Computed values

Calculations on cubic La3Rh4Si4 (space group I-43m, No. 217) with DFT-r2SCAN yield a 3p orbital population per Si atom (occupied states) of 2.7 and an occupied Si 3p band centre relative to E_F of -3.50 eV.
Calculations on orthorhombic Fe3RhIr2 (space group Cmmm, No. 65) with DFT-r2SCAN yield a ΔE_f of -0.2 eV atom⁻¹.
With DFT-r2SCAN, we obtain for orthorhombic Mn2Rh (space group Pnma, No. 62) a worst-axis ρ_0λ of 30.1 ×10⁻¹⁶ Ω m².
With r2SCAN+U, we obtain for YMoO3 (space group Pnma) an electron m* (∥ c) of 0.98 mₑ, an electron effective mass m_e* along the b direction of 1.2 mₑ and an effective mass of electrons along the crystallographic a axis of 1.6 mₑ.
With r2SCAN+U, we obtain for monoclinic Ni2Co(PO4)2 (space group P2_1, No. 4) a mean Bader atomic volume of nickel of 9.3 Å³, a mean Bader atomic volume of cobalt of 9.6 Å³, a mean Bader atomic volume of phosphorus of 2.8 Å³ and a mean Bader atomic volume of oxygen of 13.4 Å³.
Calculations on Sc5ZrIn3 (space group P63/mcm) with DFT-r2SCAN yield a 3d orbital population per Sc atom (occupied states) of 1.8, an occupied Sc 3d band centre relative to E_F of -1.31 eV, a 4d orbital population per Zr atom (occupied states) of 3.1, an occupied Zr 4d band centre relative to E_F of -1.29 eV, a 5s orbital population per In atom (occupied states) of 1.2 and an occupied In 5s band centre relative to E_F of -5.92 eV.
With DFT-r2SCAN, we obtain for rhombohedral PbTa3(PO4)6 (space group R3, No. 146) a minimum P–O interatomic distance of 1.50 Å, a minimum Ta–O interatomic distance of 1.95 Å and a minimum Pb–O interatomic distance of 2.28 Å.
With DFT-r2SCAN, we obtain for rhombohedral Y8CuSe4S3 (space group R-3m, No. 166) an unscreened Drude ħω_p of 3.14 eV, a lowest principal unscreened plasma frequency of 2.88 eV, a position of the lowest plasmon resonance of 16.87 eV, a localised surface plasmon Q factor (−ε_1/ε_2) for 633 nm light of 0.56, a solar absorptance at zero transmittance of 48 % and a visible light transmittance of a 10 nm film of 61 %.